First-principles data

formula; symmetry; functional; result
Fr₂PdP₂; Cmcm; r²SCAN+SOC; "valence spin splitting 0.00 meV; valence spin splitting coefficient α 0.00 eV Å; conduction spin splitting 0.00 meV; conduction spin splitting coefficient α 0.00 eV Å"
Zr2Sn3; C2/m; r²SCAN; resistivity times mean free path along worst axis 40.7 ×10⁻¹⁶ Ω m²
Sc2HfZn2; Cmcm; r²SCAN; formation energy -0.24 eV/atom
Zr₅O₂N; C2/c; r²SCAN; "states at the Fermi level per eV per atom of its element (Zr 4d) 0.56; states at the Fermi level per eV per atom of its element (O 2p) 0.084; states at the Fermi level per eV per atom of its element (N 2p) 0.084"